Calculated properties

| Crystal | Space group | System | measured | Functional | Remark | Result |
|---|---|---|---|---|---|---|
| TiNiGe2 | P4/nmm | (100) surface, 5.5 Å film | - | PBEsol | - | D(E) averaged from about 0.2 eV below to about 0.2 eV above EF 0.757 states/eV per atom |
| Sr5Pd2In | No. 69 | point defect Ba_Sr (3-fold site), 1 in every 20 substituted | - | N12 | - | D(E) averaged from about 0.4 eV below to about 0.4 eV above EF 0.618 states/eV per atom |
| BeCdZnTe3 | P3m1 | (11-20) surface, 6.4 Å film | - | mBEEF | doubtful: it includes the strain energy of another functional's geometry | E_surf 0.22 J/m^2 |
| KRb3AuBr2Cl | No. 6 | - | - | PET-OMAD-S (machine-learned potential) | - | bulk elastic modulus 14 GPa |
| Mg4Rh8AlSi3 | Pm-3m | - | - | MACE-MPA-0 (machine-learned potential) | - | aggregate shear-wave velocity VS 3.280 km s⁻¹; Debye temperature ΘD from the average sound velocity 455.4 K |
| Cd4ZnTe5(100) slab | No. 82 | film thickness 15.2 Å | Cd0.8Zn0.2Te (alloy, F-43m): optical gap = 1.57 eV (300 K, transmission cut-on energy, optical transmission) | HSE06 | - | calculated Eg^dir 1.676 eV |
| Sc3RuAl3Sn2(10-10) slab | No. 189 | film thickness 6.0 Å | - | r2SCAN | - | mean nearest-neighbor separation 2.685 angstrom; vertical distance between the film's topmost and bottommost nuclei 4.510 angstrom; minimum atomic pair distance r_min 2.583 angstrom |
| Si9C | I-4 | - | - | PBEsol | - | calculated widest band gap in the vicinity of the Fermi level 0.664 eV; calculated electronic gap between occupied and empty levels 0.664 eV |
| Hf3Pd4Ge2Si2 | No. 12 | - | - | OFR2 | - | D(E) averaged from about 0.4 eV below to about 0.4 eV above EF 0.322 states/eV per atom |
| Np | P4/nmm | - | - | MS-B86bl | - | D(E) averaged from about 0.2 eV below to about 0.2 eV above EF 2.135 states/eV per atom |
| KRbPt2F12 | R-3m | - | - | BLYP | doubtful: it includes the strain energy of another functional's geometry | E_mix (ref. RbPtF6 and KPtF6, both R-3m) 0.442 meV per atom |
| Cd3Zn3S2Se4 | No. 156 | - | - | LDA | - | calculated widest band gap in the vicinity of the Fermi level 0.494 eV; calculated electronic gap between occupied and empty levels 0.494 eV |
| Ga5AlN3Sb3(010) slab | No. 8 | film thickness 11.1 Å | - | HSE06 | - | E_surf 0.27 J/m^2 |
| Zr2NiGe2 | No. 12 | - | - | r2SCAN | - | ΔEf -0.85 eV/atom |
| Ta3W2C5(010) slab | No. 71 | film thickness 4.4 Å | - | HSE06 | - | D(E) averaged from about 0.2 eV below to about 0.2 eV above EF 0.392 states/eV per atom |
| Pt2Cu3 | No. 84 | point defect Ga_Pt, 1 in every 12 substituted | - | LDA | doubtful: it includes the strain energy of another functional's geometry | substitution energy -0.98 eV |